Compound; Symmetry; Case; Method; Remark; Result
ordered Cd0.25Zn0.75Se; No. 115; selenium-on-zinc antisite defect, 1d site at (0, 0, 0.5); r2SCAN+rVV10 with HSE06 band edges; -; "ZPL energy for electron capture by the +1 charge state 1.48 eV; dFC (electron capture, initial charge state +1) 0.42 eV; average vibrational quantum for electron capture by a centre of charge +1 22 meV; lower-bound estimate of the Huang–Rhys parameter S for electron trapping in charge state +1 19.2; classical barrier for nonradiative electron capture in the +1 charge state 0.67 eV; photoluminescence peak energy for radiative recombination of a conduction-band electron with the defect in charge state +1 1.06 eV"
Li2MgBr4(010) slab; No. 65; outermost layer MgBr2, subsurface Br, from the bulk band edges; DFT-HSE06; -; IP 7.6 eV
β-gallium(III) oxide; No. 12; native gallium interstitial next to a sulfur atom occupying an oxygen lattice site; DFT-HSE06; S_O–Ga_i(+5) may not be converged; total magnetisation (charge state +5) 0 Bohr magnetons
CaGaN; P4/nmm; (110) surface, ending in CaGaN over CaGaN; DFT-r2SCAN; -; E_surf 0.6 J m⁻²